Simulation summary

PBEsol run on Sc2SbTe (P6_3/mmc, hexagonal) finished: lowest optical phonon at the zone centre (negative if imaginary) = 76.27 cm⁻¹
PET-MAD-S 1.6 (machine-learned potential) run on Nb2Rh5Pt5 (C2/m, monoclinic) finished: lowest optical phonon at the zone centre (negative if imaginary) = 87.42 cm⁻¹
PBEsol run on MnFe3Co (Cm, monoclinic) finished: lowest optical phonon at the zone centre (negative if imaginary) = 163.7 cm⁻¹
EAM (force field) run on Zr2TiAl3 (P6_3/mmc, hexagonal) finished: lowest optical phonon at the zone centre (negative if imaginary) = 58.39 cm⁻¹
MACE-MPA-0 (machine-learned potential) run on Pd7Ni5 (C2/m) finished: lowest optical phonon at the zone centre (negative if imaginary) = 44.11 cm⁻¹
SevenNet-0 (machine-learned potential) run on La3Co2Ge4 (C2/m, monoclinic) finished: lowest optical phonon at the zone centre (negative if imaginary) = 48.31 cm⁻¹
SevenNet-0 (machine-learned potential) run on SrPtO3 (R-3) finished: lowest optical phonon at the zone centre (negative if imaginary) = 101.6 cm⁻¹
PET-OMat-S (machine-learned potential) run on Co4Pd (P-3m1, trigonal) finished: lowest optical phonon at the zone centre (negative if imaginary) = 42.96 cm⁻¹
rVV10 run on MgVI4 (P2/m, monoclinic) finished: lowest optical phonon at the zone centre (negative if imaginary) = 64.03 cm⁻¹
SevenNet-0 (machine-learned potential) run on Sn2BiSbSe5 (Cm, monoclinic) finished: lowest optical phonon at the zone centre (negative if imaginary) = -54.56 cm⁻¹
PBEsol run on Fe5Co2Pt2Ni (P4mm) finished: lowest optical phonon at the zone centre (negative if imaginary) = 59.69 cm⁻¹
PBEsol run on Sr3YZn4 (P4/mmm, tetragonal) finished: lowest optical phonon at the zone centre (negative if imaginary) = 47.13 cm⁻¹
PBEsol run on NaLiBe2P2 (P-3m1, trigonal) finished: lowest optical phonon at the zone centre (negative if imaginary) = 115.2 cm⁻¹, mean electronic relative permittivity = 8.790, long-wavelength refractive index (mean over directions) = 2.965
PBEsol run on TaPt2Si3 (Pmc21) finished: lowest optical phonon at the zone centre (negative if imaginary) = 57.97 cm⁻¹
PET-OMAD-S (machine-learned potential) run on BaAg5Ga2 (Immm, orthorhombic) finished: lowest optical phonon at the zone centre (negative if imaginary) = 44.82 cm⁻¹
MACE-MPA-0 (machine-learned potential) run on InSb3Se6 (P21/m) finished: lowest optical phonon at the zone centre (negative if imaginary) = 17.78 cm⁻¹